Calculated properties

With PBEsol, we obtain for a Bi_Se center in a sheet of SnSe₂ (tin(IV) selenide) (1 out of 24) a substitution energy of 1.79 eV.
Calculations on an O_N center in K1 N2 Ta1 in I4̄2d, No. 122 (1 out of 16) with LDA (remark: doubtful: it includes the strain energy of another functional's geometry) yield a substitution energy of -1.12 eV.
With r²SCAN, we obtain for an O_S center in stannite copper zinc tin sulfide (1 out of 16) a substitution energy of -0.43 eV.
Calculations on a Fe_Ga center (next to 1 In, 1 S and 2 Se) in a sheet of ordered In₀.₂₅Ga₀.₇₅Se₀.₇₅S₀.₂₅ (1 out of 12) with PBEsol yield a substitution energy of 1.86 eV.
With PBEsol, we obtain for a Cd_Ti center in C54 titanium disilicide (1 out of 12) a substitution energy of 4.16 eV.
Calculations on Hf substituting for In in In2Si2O7 in C2/m (1 in 6) with HSE06 (remark: doubtful: it includes the strain energy of another functional's geometry) yield a substitution energy of -3.58 eV.
With PET-OMat-S (machine-learned potential), we obtain for a Hg_Zn center in Ga2 Mn1 Zn1 in P4/mmm, No. 123 (1 out of 8) a substitution energy of 0.96 eV.
Calculations on a Nb_Ta center in a sheet of Ta₂CS₂ (tantalum carbosulfide) (1 out of 14) with r²SCAN+D3(BJ)-ATM yield a substitution energy of 0.05 eV.
Calculations on Pb substituting for In in Ca2Zn2In in P4/mbm (1 in 6) with PET-OMat-S (machine-learned potential) yield a substitution energy of -0.03 eV.
Calculations on a Hf_Zr center (next to 2 N and 2 Ru) in N2 Ru1 Zr4 in Cmcm, No. 63 (1 out of 16) with r²SCAN yield a substitution energy of -0.01 eV.
Calculations on a Bi_Fe center in FeIn₂Se₄ (iron indium selenide) in I4̄, No. 82 (1 out of 5) with PBEsol yield a substitution energy of 0.16 eV.
Calculations on a Nb_Ta center in Ni1 Pt2 Ta1 in Pmmn, No. 59 (1 out of 8) with BEEF-vdW (remark: doubtful: it includes the strain energy of another functional's geometry) yield a substitution energy of 0.15 eV.
Calculations on an Ag_V center in Ir3 V1 in Pm3̄m, No. 221 (1 out of 8) with PBEsol yield a substitution energy of 3.30 eV.
Calculations on Li substituting for Au in La3Au2Ag3 in P31m (1 in 6) with r²SCAN yield a substitution energy of 1.91 eV.
Calculations on a Pb_Al center in Ag1 Al1 Hf1 Pd1 in F4̄3m, No. 216 (1 out of 8) with PBEsol yield a substitution energy of 1.16 eV.
Calculations on a Hf_Zr center in Au1 Ge2 Zr2 in P4/mbm, No. 127 (1 out of 12) with r²SCAN+SOC (remark: doubtful: it includes the strain energy of another functional's geometry) yield a substitution energy of 0.45 eV.
With r²SCAN, we obtain for a Hg_Al center in Al1 Mo1 Nb1 Ti1 in P4mm, No. 99 (1 out of 8) a substitution energy of 1.13 eV.
Calculations on a C_N center in Al4 As2 N1 P1 in Pmm2, No. 25 (1 out of 4) with HSE06 (remark: doubtful: it includes the strain energy of another functional's geometry) yield a substitution energy of 2.70 eV.
Calculations on a Bi_Sn center (next to 2 Ge and 2 Sn) in ordered Si₀.₅Ge₀.₂₅Sn₀.₂₅ in Pmm2, No. 25 (1 out of 8) with LDA (remark: doubtful: it includes the strain energy of another functional's geometry) yield a substitution energy of 0.79 eV.
With rMS-RPBEl, we obtain for Ga substituting for Mo in wolframite-type MgMoO4 in P2/c (1 in 4) (remark: doubtful: it includes the strain energy of another functional's geometry) a substitution energy of 6.72 eV.
Calculations on a Ta_Ti center in Ti1 V2 in Fd3̄m, No. 227 (1 out of 8) with PET-OMAD-S (machine-learned potential) yield a substitution energy of -0.37 eV.
Calculations on a P_S center (site 1 of 6) in Hf1 S6 Ti1 Zr1 in P3m1, No. 156 (1 out of 24) with LDA (remark: doubtful: it includes the strain energy of another functional's geometry) yield a substitution energy of 2.51 eV.
With optB88-vdW, we obtain for a Ta_Cr center in CrF₅ (chromium pentafluoride) in Pbcm, No. 57 (1 out of 4) (remark: doubtful: it includes the strain energy of another functional's geometry) a substitution energy of -5.94 eV.
With r²SCAN, we obtain for Gd substituting for Th in Rb2CaThSe4 in P2/m (1 in 4) a substitution energy of 1.74 eV.